With r2SCAN+rVV10 with independent particles and HSE06's gap, we obtain for CsZnAs (space group Cmce) an ion-clamped dielectric constant within the independent-particle approximation (IPA) of 7.51, a spread of the absorption onset energy E$_{onset}$ between polarisations of 0.74 eV, a maximum theoretical power conversion efficiency (PCE) of a solar absorber layer 500 nm thick of 28.5 % and an α at λ = 589 nm of 11.04 per μm. Calculations on BiCFN$_2$ (space group Pmmm, orthorhombic) with HSE (remark: without LO-TO splitting) yield an ω$_{max}$(Γ) of 1962 1/cm. With r²SCAN, we obtain for BaLa$_2$N$_2$O (space group Cm, monoclinic) an atomic volume of 20.0 Å³ per atom. With r2SCAN+rVV10, we obtain for AtBiO (space group P4/nmm, tetragonal) a hole effective mass in the heaviest direction of 8.82 m0, a splitting between the top two valence bands at the VBM of 0.17 eV, a minimum energy separation to the next conduction band for states near the CBM of 0.50 eV, a minimum energy spacing between the highest and second-highest valence bands near the band edge of 0.00 eV and an average in-plane hole effective mass of 0.36 m0. With r2SCAN+D4, we obtain for Zr3Te4S2 (space group P3m1) a density of 5.45 g cm⁻³, an E$_{hull}$ (compound itself excluded from the hull) of 12 meV per atom and a Fermi-level density of states of 0.11 per eV per atom. Calculations on calcium fluosilicate (space group R3m, rhombohedral) with r²SCAN yield a density of 2.13 g cm⁻³ and a cohesive energy (E$_{coh}$) of 5.17 eV/atom. As measured, CaSiF6 (phase not stated) has a density of 2.66 g/cm³ (291 K). Calculations on Au$_3$Bi$_2$Na$_3$ (space group P$\bar{3}$m1, trigonal) with r²SCAN yield an atomic volume of 30.3 Å³ per atom. Calculations on Bi$_2$C$_4$O$_6$ (space group C2/m, monoclinic) with r²SCAN yield a high-frequency dielectric constant of 4.36.